Computed values

[HSE06] alpha-GaN, Si_{Ga}-v_{Ga}, charge 0, spin 1, about C1 symmetry, nucleus: Ga with 4 N at 1.93 to 1.95 Å, 3.89 Å from the atom with the most spin, mean of 2 alike (remark: the ground state is unsure): quadrupole coupling eQVzz/h of ⁶⁹Ga = 11.9 MHz, field-gradient asymmetry η = 0.12, net spin on the atom (in its Voronoi cell) = -0.005 electrons, net s spin on the atom (in its PAW sphere) = -0.006 electrons, net p spin on the atom (in its PAW sphere) = -0.011 electrons, net d spin on the atom (in its PAW sphere) = 0.009 electrons